Calculated properties

Au-Sn-Bi compound Au4Sn2Bi3 [C2/m], (010)-oriented surface, t_film = 8.4 Å / HSE06 / workfunction: 4.4 eV
TiTaGe [I4/mmm], (001) surface, 14.1 Å film / PBEsol / workfunction: 3.7 eV
V-Pd-Au compound VPdAu [I4mm], (110)-oriented surface, t_film = 7.8 Å / MVS (remark: doubtful) / workfunction: 4.3 eV
Mg-Zn-Ga compound Mg5ZnGa6 [Immm], (001)-oriented surface, t_film = 12.7 Å / LDA / workfunction: 4.0 eV
alpha-VSr2O4, (100)-oriented surface, t_film = 3.8 Å / vdW-DF / workfunction: 1.4 eV
W-Pt-Cu compound WPt5Cu4 [P4/mmm], (110)-oriented surface, t_film = 7.8 Å / HSE06 / workfunction: 5.0 eV
magnesium platinum aluminum germanide (Mg3PtAl3Ge2) [P-62m], (10-10)-oriented surface, t_film = 17.5 Å / LDA / workfunction: 4.1 eV
Sc-Ru-Co-Ga compound ScRu2CoGa4 [R-3m], (11-20)-oriented surface, t_film = 6.4 Å / r2SCAN / workfunction: 4.4 eV